DFT results

Task: estimate the DFT (PBEsol) result for Sr2ZnCdO2Se2 in Cm, No. 8.
Answer: theoretical bandgap energy 1.63 eV

Q: What does DFT (PBEsol) give for InScAlN3 in C2/m?
A: The Debye temperature from elastic wave velocities is 703.0 K.